First-principles data

PdAsSe (P213) was studied in r2SCAN+rVV10, where its density of states within about 0.4 eV of the Fermi level equals 0.429 states/eV per atom.

HfTaNbC3 (P3m1) was studied in PBE, where its density of states within about 0.4 eV of the Fermi level equals 0.292 states/eV per atom.

A neutral S vacancy (site 3 of 4) in NbW3S8 (P-6m2) (36-atom cell) was studied in revPBE (remark: doubtful: the average over energy may be far from the value at the Fermi level itself, and can even change the other way), where its density of states within about 0.4 eV of the Fermi level equals 0.203 states/eV per atom.

In substituting for Sn (In_Sn) (next to 1 Ge and 3 Sn) in ordered Sn0.4Ge0.6 (Cm) (12.5% In) was studied in PBEsol, where its density of states within about 0.4 eV of the Fermi level equals 0.135 states/eV per atom.